Task: estimate the HISS result for copper at the gold position in Ga2ZnAu2 (space group #194) (1 in 12).
Answer: density of states within about 0.4 eV of the Fermi level 0.301 states/eV per atom

Task: estimate the r2SCAN+SOC result for phosphorus at the bismuth position in Bi2Y3S (space group #164) (1 in 8).
Answer: density of states within about 0.4 eV of the Fermi level 0.310 states/eV per atom